Computed values

Task: estimate the LAK on r2SCAN geometries result for a Zn atom (bonded to 4 O; 3.99 Å from the defect) at interstitial H (charge +1; as a hydroxyl; nearest metals In at 2.5 Å, In at 2.5 Å, In at 2.6 Å, In at 2.7 Å and In at 3.5 Å) in amorphous In-Zn mixed oxide with a molar In-to-Zn ratio of 1:2 (remark: such values missed their lab check; a learned potential made the glass; includes a lasting rearrangement of the glass).
Answer: ⁶⁷Zn quadrupole coupling constant (C_Q) 22.6 MHz

Q: What does DD-PBE0 on HSE06 geometries give for a nearest-neighbor Al<sub>Si</sub>–B<sub>Si</sub> pair in orthorhombic disilicon dinitride oxide (Si<sub>2</sub>N<sub>2</sub>O) (space group Cmc2<sub>1</sub>, #36) (charge 0, spin 1, about C1 symmetry, nucleus: Si with 1 O at 1.62 Å and 3 N at 1.66 to 1.82 Å, 3.23 Å from the atom with the most spin) (remark: the isotropic part lacks core polarization)?
A: The ²⁹Si a<sub>iso</sub> is 13.7 MHz and the ²⁹Si anisotropic hyperfine parameter b (with A∥ = a + 2b) is -0.35 MHz.

Task: estimate the ωB97M-V/C-PCM//B3LYP-D4 result for the Si-O hydrolysis step in acidic wet etching of SiO<sub>2</sub> (modeled by the Si(OH)<sub>3</sub>-OSiH<sub>3</sub> cluster) with aqueous H<sub>3</sub>O⁺ (associative attack at 1 molar etchant, with 6 more water molecules included explicitly) (remark: this method missed its lab check; the change with temperature is unreliable; probably too high, as the hydronium must stay beside the bond).
Answer: common logarithm of the transition-state theory (TST) rate per bond per second in 1 molar etchant at 80 °C 0.0 and common logarithm of the transition-state theory (TST) rate per bond per second in 1 molar etchant at 160 °C 0.5

Q: What does ωB97M-V//ωB97X-D3(BJ) give for gaseous Co(CO)2(NO)(NMe3) (name: dicarbonyl(nitrosyl)(trimethylamine)cobalt) (remark: not checked against measurements; spin-contaminated)?
A: The vertical ionization potential is 7.12 eV, the adiabatic ionization energy is 6.53 eV, the EA (adiabatic, anion made up of loosely associated fragments) is 0.50 eV and the vertical detachment energy (VDE) of the anion as a loosely bound fragment complex is 1.57 eV.